ScYCO (R-3m) by SCAN+rVV10 → formation energy -2.08 eV per atom